| formula | space group | system | functional | strain-induced change in total energy [meV atom⁻¹] | mean in-plane stress σ∥ (positive = tensile) [GPa] |
|---|---|---|---|---|---|
| KInSe₂ | I-42d | +2% (001) biaxial strain, out-of-plane dimension fixed | PET-OMat-S (machine-learned potential) | 5.126 | 1.124 |